First-principles data

(11-20) wurtzite ZnTe surface, 10.7 Å thick film
functional: PBEsol
electron affinity (EA): 3.33 eV
experimental value: ZnTe (zincblende, F-43m): electron affinity 3.53 eV (300 K)

(11-20) delafossite CuGaO2 surface (space group R-3m), 5.9 Å thick film
functional: PBEsol
electron affinity (EA): 4.14 eV

(11-20) YAlN2 surface (space group P3m1), 8.6 Å thick film
functional: PBE0@PBE
electron affinity (EA): 1.48 eV

(11-20) CdPbSeTe surface (space group P3m1), 11.6 Å thick film
functional: LAK
electron affinity (EA): 3.46 eV

(11-20) SnSi3 surface (space group P3m1), 4.0 Å layer with hydrogen surface passivation
functional: r²SCAN
electron affinity (EA): 2.65 eV

tetragonal zircon BiVO4 (space group I41/amd), (110) surface, 7.8 Å film
functional: PBE
electron affinity (EA): 5.28 eV

(001) anatase-type ZrO2 surface (space group I4_1/amd), 8.1 Å thick film
functional: HSE06@PBE
electron affinity (EA): 1.94 eV
experimental value: ZrO2 (phase not stated): electron affinity 2.4 eV

(11-20) NaTaO3 surface (space group R3c), 8.2 Å thick film
functional: PBEsol
electron affinity (EA): 3.65 eV

SrZrO3 (space group Pnma), (001) surface, 5.8 Å film
functional: PBEsol
electron affinity (EA): 1.98 eV

Al4TeSeS2, neutral Se vacancy (V_{Se}) in a sheet, cell size N_atoms = 32
functional: PBEsol
remark: doubtful
electron affinity (EA): 4.10 eV

diaspore (HAlO2) (space group Pnma), (010) slab, 4.3 Å thick film
functional: PBEsol
electron affinity (EA): 4.61 eV

(100) GaPO4 surface (space group I-4), 10.0 Å thick film
functional: HSE06@PBE
electron affinity (EA): 4.82 eV

(11-20) SnGeTe2 surface (space group C2/m), 8.6 Å thick film
functional: LDA
electron affinity (EA): 4.10 eV

BiInSe3 (space group R3m), free-standing 2D crystal, 2 ML
functional: LDA
remark: doubtful
electron affinity (EA): 4.82 eV

(110) cristobalite-like GeSe2 surface (space group I-42d), 14.3 Å thick film
functional: PBEsol
electron affinity (EA): 4.74 eV

alpha-Bi2Te3, free-standing 2D crystal, 2 ML
functional: r²SCAN+D3(BJ)
electron affinity (EA): 4.38 eV
experimental value: Bi2Te3 (R-3m): electron affinity 5.2 eV

(11-20) InGaAsSb surface (space group P3m1), 6.5 Å thick film
functional: PW91
electron affinity (EA): 4.34 eV

(110) 3C-AlN surface, 15.5 Å thick film
functional: r²SCAN+D3(BJ)
electron affinity (EA): 2.54 eV
experimental value: AlN (wurtzite, P63mc): electron affinity 1.9 eV (298 K)

(001) AgAsO2 surface (space group C2), 6.3 Å thick film
functional: PBEsol
electron affinity (EA): 2.94 eV

(11-20) ScZnInO4 surface (space group R3m), 5.1 Å thick film
functional: PBEsol
electron affinity (EA): 3.69 eV

(11-20) Hg2SSe surface (space group P3m1), 4.3 Å thick film
functional: LDA
electron affinity (EA): 4.36 eV

PbI2, free-standing 2D crystal
functional: PBE
electron affinity (EA): 3.75 eV

(100) CdHgS2 surface (space group Pmn2_1), 4.2 Å thick film
functional: HSE06@PBE
electron affinity (EA): 3.73 eV

(11-20) In2GaAs3 surface (space group P3m1), 10.7 Å thick film
functional: PBE
electron affinity (EA): 4.21 eV

(11-20) Zn2SeTe surface (space group R3m), 6.2 Å thick film
functional: HSE06@PBE
electron affinity (EA): 3.49 eV

In3PSb2 (space group Imm2), (010) surface, 20.1 Å film
functional: HSE06+D3(BJ)
electron affinity (EA): 4.04 eV

Ga2TeSe, free-standing 2D crystal
functional: PBE+D3(BJ)
electron affinity (EA): 3.82 eV

BiSbSTe2, neutral S vacancy (V_{S}) (next to 2 Bi and 4 Sb) in a sheet, cell size N_atoms = 20
functional: PBEsol
electron affinity (EA): 4.10 eV

C, substitutional P (P_{C}) in a sheet, sublattice concentration 1/32
functional: r²SCAN
electron affinity (EA): 4.06 eV

(001) alpha-cristobalite SiO2 surface (space group P4_12_12), 5.3 Å thick film
functional: PBEsol
electron affinity (EA): 4.43 eV
experimental value: SiO2 (amorphous): electron affinity 0.9 eV (300 K, approximate)

(110) chalcopyrite MgSnAs2 surface (space group I-42d), 4.3 Å thick film
functional: r²SCAN
electron affinity (EA): 4.12 eV

(110) theta-Al2O3 surface, 11.4 Å thick film
functional: PBE+D3(BJ)
electron affinity (EA): 3.08 eV
experimental value: Al2O3 (phase not stated): electron affinity 1 eV